[DFT (r2SCAN)] aluminum nitride, complex of Ge substituting for Al and B substituting for Al, charge +1, atom: Ge with 4 N at 1.86 to 1.91 Å, part of the defect: ground-state Bader charge of Ge = 2.00 e
[DFT (r2SCAN)] Ge_Hf in a-Hf41Si11N48, mean over sites (remark: a learned potential made the glass): Bader charge on the Ge atom = 0.56 e, volume enclosed by the zero-flux surfaces around Ge = 16.3 Å³, local moment on the Ge atom = 0 μB, shortest interatomic distance from Ge = 1.93 Å